Computed values

DFT-r2SCAN gives a small hole polaron in AgZnPS4 [Pna21] (remark: no self-trapped carrier was found) an E_trap of 0.00 eV.

DFT-r2SCAN gives the (001) surface of Nb4RhPt3 [C2/m] (ending in Pt over Nb, Pt, Nb and Rh) an E_vac − EF of 4.6 eV.